formula	space group	system	functional	remark	average electron effective mass [mₑ]
Ge3Si5	Amm2	+1% biaxial strain in the (100) plane	r²SCAN	-	0.37
LiAlO2	P41212	-0.8% biaxial strain in the (001) plane	GGA-PBEsol	-	0.47
Sc5In2N7	I4/mmm	(110)-plane biaxial strain: +2%	GGA-PBE	doubtful: the gap is so narrow that the bands may be inverted	0.25
Ba3ZrTi2O9	Cmm2	2.5 GPa	GGA-PBEsol	-	0.60
Ba2CaWS6	I4/m	(100)-plane biaxial strain: +1%	GGA-PBEsol	doubtful: the gap is so narrow that the bands may be inverted	0.40
TiPtS4	P2/m	-	LDA (VWN)	doubtful	0.71
GeSi3O8	C2	-	r²SCAN	-	0.58
Sc2SeTe2	-	2D sheet, uniaxially strained in-plane by +1%, normal to a shortest lattice vector	optB88-vdW	doubtful	0.56
ScInYGaN4	P2/m	+0.8% axial strain in the [100] direction	GLLB-SC	-	0.12
Sc3GaO6	R3	-	r²SCAN	-	1.74
Al2PAs	Pmn21	-	SCAN	doubtful	0.32
HfTiS4	-	sheet	optB86b-vdW	doubtful	0.41
Al4P2BiSb	Pmm2	-	GGA-PBE	doubtful: the gap is so narrow that the bands may be inverted	0.11
Cd6S3Se2Te	Cm	-1.5% axial strain in the [001] direction	PBE+D4	-	0.09
BaFI	P4/nmm	constrained to the BaFBr lattice	PBE+D3	-	0.42
CuGaSTe	I212121	(010)-plane biaxial strain: -1.6%	PBE+D3(BJ)	doubtful: the gap is so narrow that the bands may be inverted	0.06